At the r²SCAN+rVV10 level, the etch step (*N)2(*NH)SiH + H2O(g) → (*N)2(*NH)Si(OH) + H2(g) (H2O replacing H) on β-Si3N4(0001) with 6.0 Si-H and 6.0 NH per nm² (1.50 nm² cell) (remark: charges from the smooth valence density) shows an atoms-in-molecules charge on the reacting silicon atom in the transition structure of 3.08 e and an atoms-in-molecules charge on the reacting oxygen atom in the transition structure of -1.42 e.
According to HSE06, substitutional Ag on the Ga site (Ag(Ga)) in wurtzite gallium nitride (charge 0, spin 1, about Cs symmetry, nucleus: N with 3 Ga at 1.89 to 1.92 Å and 1 Ag at 2.13 Å, 3.49 Å from the atom with the most spin, mean of 2 alike) has a p contribution to the site's PAW-sphere spin magnetisation of 0.126 electrons.
At the PBEsol on HSE06 geometries level, a Mg–Zr defect pair (Mg(Al)–Zr(Al)) in corundum (alumina) (charge -1, spin 1/2, about C1 symmetry, nucleus: O with 3 Al at 1.80 to 1.95 Å and 1 Zr at 2.09 Å, 2.09 Å from the atom with the most spin) shows a ¹⁷O Fermi contact term of 2.14 MHz, an anisotropic part b of the ¹⁷O hyperfine interaction (A∥ = a_iso + 2b) of -6.06 MHz, a C_Q(¹⁷O) of 2.20 MHz and a spin-up minus spin-down electron count in the atom's Voronoi cell of 0.069 electrons.
At the r²SCAN level, an In interstitial (In(i)) in zinc blende indium phosphide (lowest-energy structure taken separately for each charge) shows a relaxation volume for q = +2, E_F at the VBM of 32.3 Å³, a relaxation volume ΔV_rel of the +2 charge state, Fermi energy at the conduction band edge of 59.7 Å³, a biaxial strain coefficient of the formation energy ((001) plane, tensile strain positive) in charge state +2, Fermi energy at the valence-band maximum of -125 meV/% and a first derivative of the defect formation energy with respect to tensile strain, [110] uniaxial stress, q = +2, Fermi level pinned at the top of the valence band of -62 meV/%.